Computed values

At the r²SCAN+rVV10 level, the (110) Rb2ZrTe3 surface (space group P2_1/c, monoclinic) (remark: perhaps lowered by a distortion) shows a surface energy of 0.29 J/m2.

According to GGA-PBEsol, the (331) Sc2OsRh surface (space group Fm-3m, cubic) has a surface energy of 2.30 J/m2.

At the r²SCAN level, the (111) NiRhGe2 surface (space group Pmc2_1, orthorhombic) (NM calculation) shows a surface energy of 1.60 J/m2.

According to r²SCAN, the (011) CaNi5B2 surface (space group Immm, orthorhombic) (NM calculation) has a surface energy of 2.01 J/m2.

At the r²SCAN level, the (02-21) Ba8La15CrO32 surface (space group R-3m, rhombohedral) shows a surface energy of 0.94 J/m2.

According to r²SCAN+rVV10, the (310) AgCdGaTe3 surface (space group C222_1, orthorhombic) has a surface energy of 0.39 J/m2.

At the r²SCAN+rVV10 level, the (10-14) surface of ZrNbC2 (space group R-3m) shows a surface energy of 1.88 J/m2.

At the r²SCAN level, the (110) ErBiO3 surface (space group Ibca, orthorhombic) shows a surface energy of 0.69 J/m2.

At the r²SCAN+rVV10 level, the (101) ScTe2 surface (space group Pnma, orthorhombic) shows a surface energy of 0.43 J/m2.

According to r²SCAN+rVV10, the (100) In2SbS surface (space group P4/mmm, tetragonal) (remark: perhaps lowered by a distortion) has a surface energy of 0.47 J/m2.

According to r²SCAN, the (131) Ti3Nb2B6 surface (space group Cmmm, orthorhombic) has a surface energy of 3.08 J/m2.

At the r²SCAN level, the (001) GdNi9In2 surface (space group P4/mbm, tetragonal) shows a surface energy of 1.60 J/m2.

According to r²SCAN, the (110) ZnAl2Se2S2 surface (space group C2, monoclinic) (remark: may be polar) has a surface energy of 0.56 J/m2.

At the r²SCAN+U level, the (001) nickel pyrovanadate surface (space group P2_1/c, monoclinic) shows a surface energy of 0.86 J/m2.

According to r²SCAN+U, a (10-14) slab of geikielite (magnesium metatitanate) (space group R-3, rhombohedral) has a surface energy of 1.17 J/m2.

According to r²SCAN, the (110) surface of V2Ru3Be (space group P4/mmm) has a surface energy of 2.80 J/m2.